First-principles data

| Formula | Symmetry | System | expt. | Theory | Remark | Result |
|---|---|---|---|---|---|---|
| tetragonal LiEu2Mg | P4/mmm | - | - | r²SCAN+rVV10 | - | elongation ratio of the Wulff shape 1; flatness of the equilibrium crystal shape 1.14; average surface energy of the equilibrium crystal shape 0.658 J/m2; formation energy E_f of 5 nm NPs 0.147 eV atom⁻¹; ECS sphericity 0.96 |
| Na2Au3Ga5 | Cmc21 | - | - | r2SCAN | - | formation energy per atom -0.30 eV atom⁻¹ |
| monoclinic SmMoO4Cl(001) slab | C2/m | - | - | band alignment in G0W0 (on r²SCAN's bands) | 4f levels left out | quasiparticle ionisation energy (IE) from G_0W_0 9.91 eV; E_vac − E_CBM (G_0W_0) 4.35 eV; height of the G0W0 conduction band minimum above the proton reduction level at pH 7 -0.33 eV; depth of the G₀W₀ valence band maximum below the water oxidation level at pH 7 4.65 eV; limiting driving force for water splitting at pH 7 on the most stable surface (G0W0) -0.33 eV |
| cubic TiVRe2(100) slab | Fm-3m | - | - | r2SCAN | - | surface energy per unit area 3.57 J/m2 |
| cubic elemental tantalum (Ta) | Im-3m | (100) facet | Ta (Im-3m): mean surface energy = 2.5 J/m² (solid-vapor, at the melting point) | r²SCAN+D4 | - | surface energy per unit area 2.80 J/m2 |
| chalcopyrite cadmium germanium diarsenide | I-42d | interstitial Na (Na_i) | - | a hydrogen-like model (on r²SCAN's band mass) | a hydrogen-like estimate | defect donor level below the conduction band edge 0.00 eV; deepest defect transition level, from the nearer of the VBM and CBM 0.00 eV |
| monoclinic Zn2InPN4(210) slab | Pc | - | - | r2SCAN | - | surface energy per unit area 1.68 J/m2 |
| HfNi15Sn4 | P4/mmm | - | - | r2SCAN | - | formation energy per atom -0.20 eV atom⁻¹ |